monoclinic hafnium oxide, Ru replacing Hf, charge 0, spin 1, about C1 symmetry, nucleus: O with 3 Hf at 2.15 to 2.28 Å and 1 Ru at 2.19 Å, 2.19 Å from the atom with the most spin / HSE06 / smallest-magnitude principal value of the ¹⁷O hyperfine tensor -2.17 MHz / ¹⁷O A-tensor eigenvalue of intermediate magnitude -3.37 MHz / largest-magnitude principal value of the ¹⁷O hyperfine tensor -8.87 MHz / core-polarization contribution to the ¹⁷O isotropic hyperfine coupling constant 1.04 MHz
α-quartz silica, S replacing O, charge +1, spin 1/2, about C1 symmetry, nucleus: O with 2 Si at 1.58 to 1.63 Å, 3.01 Å from the atom with the most spin / HSE06 / smallest-magnitude principal value of the ¹⁷O hyperfine tensor 2.84 MHz / ¹⁷O A-tensor eigenvalue of intermediate magnitude 2.98 MHz / largest-magnitude principal value of the ¹⁷O hyperfine tensor -13.0 MHz / core-polarization contribution to the ¹⁷O isotropic hyperfine coupling constant 4.24 MHz
α-alumina, Cl replacing O adjacent to H in an interstitial position, charge +1, spin 1/2, about C1 symmetry, nucleus: O with 4 Al at 1.78 to 1.97 Å, 2.09 Å from the atom with the most spin / HSE06 (remark: this charge is never the stable one) / smallest-magnitude principal value of the ¹⁷O hyperfine tensor -21.9 MHz / ¹⁷O A-tensor eigenvalue of intermediate magnitude -22.0 MHz / largest-magnitude principal value of the ¹⁷O hyperfine tensor -50.1 MHz / core-polarization contribution to the ¹⁷O isotropic hyperfine coupling constant 7.03 MHz